We ran RPBE at r²SCAN's lattice on a complex of interstitial H and interstitial H in HfSiO4 (space group #141) (defect charge 0, C2 point symmetry) and found that its H-H bond distance at the defect site is 0.736 Å.
When a complex of interstitial H and interstitial H in theta-Al2O3 (space group #12) (q = 0, point group Cs) is calculated with HSE06 at r²SCAN's lattice, the H-H bond distance at the defect site is 0.738 Å.